- Al (Fm3̄m, No. 225), Oᵢ, p(O₂) = 1 bar, compound formation neglected: RPBE on rescaled r²SCAN geometries (remark: the same calculation in r2SCAN missed its lab check on heats of solution; beyond the dilute limit, so only a formal value) log10 of the solubility in O atoms per host atom (100 °C) 35.0, log10 of the solubility in O atoms per host atom (400 °C) 17.4, log10 of the solubility in O atoms per host atom (800 °C) 9.3
- Ni (Fm3̄m, No. 225), foreign Au atom on the (111) crystal face, unreconstructed vicinal (557), A-type steps, 12.0 Å terraces, Au substituting for a mid-terrace surface Ni atom, one per 7.3 Å of step length: DFT (PBEsol) (remark: converged only to about 0.04 eV) change in the work function from the clean surface's 0.03 eV